hybrid DFT (HSE06) predicts that Ca3PdAg2 (space group P4/mmm) has an E_f of -0.43 eV atom⁻¹.

EV93 gives Al₄InP₅ (space group I4̄m2, No. 119) a directionally averaged hole effective mass (harmonic mean) of 0.393 m0.

MACE-MPA-0 (machine-learned potential) predicts that Ag₄Cl₃Br (space group I4̄2m, No. 121) (under uniaxial strain of -1.5% in the [001] direction) has a mean atomic volume of 29.0 Å^3/atom.

OFR2 predicts that HfTaGaC (space group P-3m1) (-1% biaxial strain in the (11-20) plane) has a density of electronic states g(E) within roughly 0.2 eV on either side of the Fermi level of 0.291 states/eV per atom.

DFT (LDA) gives PdY₂Ge (space group Amm2, No. 38) an E_f of -0.95 eV atom⁻¹.

RS-DDH predicts that weberite-type TaLa₃O₇ (space group Cmcm, No. 63) has a calculated band gap of 5.58 eV. Experimentally, TaLa3O7 (Cmcm) has a band gap of 4.6 eV (orthorhombic weberite).

PET-OMAD-S (machine-learned potential) gives AuPt₂Mg₃ (space group P4/mmm, No. 123) (remark: without LO-TO splitting) a top zone-centre optical mode of 309 cm-1.

DFT (r2SCAN) predicts that Sn₄NiPd (space group P4/mmm, No. 123) (pressure: 4 GPa) has a volume change of -3.974 %.

DFT (r2SCAN) gives MoHf₂ (space group P4/mmm, No. 123) a mean atomic volume of 19.6 Å^3/atom.

PET-OMat-S (machine-learned potential) predicts that ZnCuPtSr (space group R3m, No. 160) (under uniaxial strain of +0.8% in the [11̄00] direction) has a mean atomic volume of 22.2 Å^3/atom.

AM05 predicts that ZnMgO₂ (space group R3m, No. 160) (pressure: 4 GPa) has a total (electronic + ionic) dielectric constant of 7.2.

HSE06+D3(BJ) gives BiSe2S3F (space group P1) a calculated band gap of 0.66 eV.

r²SCAN+rVV10 gives ZrMo₂S₃Te₃ (space group P3m1, No. 156) an elastic constant C33 of 41.69 GPa, an elastic constant C44 of 14.00 GPa and a polycrystalline Poisson's ratio ν (Hill average) of 0.239.

SevenNet-0 (machine-learned potential) predicts that Ac₂SrS₂H₄ (space group I4/mmm, No. 139) has an E_f of -1.26 eV atom⁻¹.

r²SCAN-L gives CrMoV₂ (space group Fm3̄m, No. 225) (under uniaxial strain of +0.75% in the [110] direction) a density of electronic states g(E) within roughly 0.2 eV on either side of the Fermi level of 0.894 states/eV per atom, a mean magnitude of the group velocity on the Fermi surface of 4.819 10⁵ m/s, an E_strained − E_unstrained of 0.356 meV/atom and a uniaxial stress (tension positive) of 0.967 GPa.

GFN1-xTB (tight binding) predicts that NiAs-type AlP (space group P6₃/mmc, No. 194) (pressure: 4 GPa) has a mean atomic volume of 16.8 Å^3/atom.